Calculated properties

At the DFT-PBEsol level, the Li₂TeS₃(010) surface (space group P2₁/c) (thickness t = 17.0 Å) shows a mean nearest-neighbor separation of 2.419 Å, a vertical distance between the film's topmost and bottommost nuclei of 18.10 Å and a shortest interatomic contact of 2.300 Å.
At the DFT-PBEsol level, the SrCaGa₂(010) surface (space group Amm2) (thickness t = 6.2 Å) shows a mean nearest-neighbor separation of 2.871 Å, a vertical distance between the film's topmost and bottommost nuclei of 4.324 Å and a shortest interatomic contact of 2.573 Å.
At the DFT-PBEsol level, the V₂MnRu₃(110) surface (space group P4/mmm) (thickness t = 8.5 Å) (remark: not the ground state) shows a mean nearest-neighbor separation of 2.473 Å, a vertical distance between the film's topmost and bottommost nuclei of 6.586 Å and a shortest interatomic contact of 2.355 Å.
At the HSE06+D3 level, a 2D form of Hf₃S₄Se₂ (space group P31m) (thickness of 3 layers) shows a mean nearest-neighbor separation of 2.559 Å, a separation of the outermost nuclei along the surface normal of 15.26 Å and an average interlayer distance d of 6.126 Å.
At the HSE06+D3 level, a 2D form of InAlS₃ (space group C2/m) (1L) shows a mean nearest-neighbor separation of 2.310 Å, a separation of the outermost nuclei along the surface normal of 7.924 Å, a lattice constant a of 3.674 Å and a b-axis length of 12.81 Å.
At the DFT-PBEsol level, a (110) film of HoPO4 (about 10 Å thick, with Se for the outermost O) shows a mean nearest-neighbor separation of 1.776 Å, a separation of the outermost nuclei along the surface normal of 10.84 Å and a nearest-neighbor distance between a substituted site and the rest of the film of 2.180 Å.
At the DFT-r2SCAN level, the ZrCd₃(111) surface (space group Pm3̄m) (thickness t = 15.0 Å) shows a mean nearest-neighbor separation of 2.993 Å, a vertical distance between the film's topmost and bottommost nuclei of 12.85 Å and a shortest interatomic contact of 2.979 Å.
At the DFT-r2SCAN level, the (010) surface of YSc5P6 (space group C2/m) (16.9 Å film) shows a mean nearest-neighbor separation of 2.635 Å, a vertical distance between the film's topmost and bottommost nuclei of 15.51 Å and a shortest interatomic contact of 2.551 Å.
At the r2SCAN+D3(BJ) level, a 2D form of ZrMoS₂Te₂ (space group Cm) (1L) shows a mean nearest-neighbor separation of 2.563 Å, a separation of the outermost nuclei along the surface normal of 3.428 Å, a lattice constant a of 3.526 Å and a b-axis length of 6.169 Å.
At the DFT-r2SCAN level, the Sc₂GeS(101̄0) surface (space group R3̄m) (thickness t = 4.3 Å) shows a mean nearest-neighbor separation of 2.587 Å, a vertical distance between the film's topmost and bottommost nuclei of 3.546 Å and a shortest interatomic contact of 2.509 Å.
At the DFT-PBEsol level, a (10-10) film of LaNi2Ga (about 11 Å thick (on the ordered crystal's own axes), with Ce for the outermost La) shows a mean nearest-neighbor separation of 2.450 Å, a separation of the outermost nuclei along the surface normal of 9.457 Å and a nearest-neighbor distance between a substituted site and the rest of the film of 2.302 Å.
At the DFT-HSE06 level, the clinopyroxene SrCoGe₂O₆(001) surface (thickness t = 5.3 Å) shows a mean nearest-neighbor separation of 1.821 Å, a vertical distance between the film's topmost and bottommost nuclei of 4.656 Å and a shortest interatomic contact of 1.699 Å.
According to DFT-r2SCAN, the (001) surface of Mg4Y3Cu2 (space group C2/m) (7.6 Å film) has a mean nearest-neighbor separation of 2.838 Å, a vertical distance between the film's topmost and bottommost nuclei of 5.450 Å and a shortest interatomic contact of 2.672 Å.
According to DFT-HSE06, the tristrontium dibismuthide(0001) surface (space group R3̄c) (thickness t = 10.8 Å) has a mean nearest-neighbor separation of 3.244 Å, a vertical distance between the film's topmost and bottommost nuclei of 6.863 Å and a shortest interatomic contact of 3.177 Å.
According to DFT-PBEsol, the KIn₂ClBr₂(110) surface (space group I4/mmm) (thickness t = 6.4 Å) has a mean nearest-neighbor separation of 2.970 Å, a vertical distance between the film's topmost and bottommost nuclei of 3.349 Å and a shortest interatomic contact of 2.942 Å.
According to DFT-r2SCAN, the Sc₅CuZn₄(110) surface (space group P4/mmm) (thickness t = 9.3 Å) has a mean nearest-neighbor separation of 2.782 Å, a vertical distance between the film's topmost and bottommost nuclei of 7.144 Å and a shortest interatomic contact of 2.632 Å.
According to DFT-r2SCAN, the W₈Mo(110) surface (space group I4/mmm) (thickness t = 20.0 Å) has a mean nearest-neighbor separation of 2.712 Å, a vertical distance between the film's topmost and bottommost nuclei of 17.76 Å and a shortest interatomic contact of 2.669 Å.
According to DFT-r2SCAN, the Ti₂V₃C₄(001) surface (space group C2/m) (thickness t = 12.7 Å) has a mean nearest-neighbor separation of 2.009 Å, a vertical distance between the film's topmost and bottommost nuclei of 11.15 Å and a shortest interatomic contact of 1.964 Å.
At the DFT-r2SCAN level, the Ti₆CSb₂(111) surface (space group Fm3̄m) (thickness t = 9.6 Å) shows a mean nearest-neighbor separation of 2.276 Å, a vertical distance between the film's topmost and bottommost nuclei of 7.641 Å and a shortest interatomic contact of 2.047 Å.
According to DFT-PBEsol, a (110) film of Mg3Ir2Ag (about 11 Å thick (on the ordered crystal's own axes), with Au for the outermost Ag) has a mean nearest-neighbor separation of 2.665 Å, a separation of the outermost nuclei along the surface normal of 9.262 Å and a nearest-neighbor distance between a substituted site and the rest of the film of 2.731 Å.
According to DFT-r2SCAN, the SrPd₂Ga(101̄0) surface (space group P6₃/mmc) (thickness t = 7.5 Å) has a mean nearest-neighbor separation of 2.678 Å, a vertical distance between the film's topmost and bottommost nuclei of 6.224 Å and a shortest interatomic contact of 2.532 Å.
At the DFT-r2SCAN level, the Pd₂In(010) surface (space group Pnma) (thickness t = 8.4 Å) shows a mean nearest-neighbor separation of 2.707 Å, a vertical distance between the film's topmost and bottommost nuclei of 6.537 Å and a shortest interatomic contact of 2.680 Å.
At the DFT-HSE06 level, the Ba₃In₂O₄S₂(101) surface (space group I4/mmm) (thickness t = 12.7 Å) shows a mean nearest-neighbor separation of 2.404 Å, a vertical distance between the film's topmost and bottommost nuclei of 11.89 Å and a shortest interatomic contact of 2.109 Å.
According to DFT-r2SCAN, the MoPtNi₂(100) surface (space group I4̄m2) (thickness t = 7.3 Å) has a mean nearest-neighbor separation of 2.498 Å, a vertical distance between the film's topmost and bottommost nuclei of 5.430 Å and a shortest interatomic contact of 2.425 Å.